Task: estimate the r²SCAN result for the (010) facet of orthorhombic AgAlS2 (space group Pna21) (7.9 Å thick film).
Answer: surface energy 0.53 J/m2

Task: estimate the r²SCAN result for the (001) facet of orthorhombic Bi2SSe2 (space group Pnma) (17.3 Å thick film).
Answer: surface energy 0.28 J/m2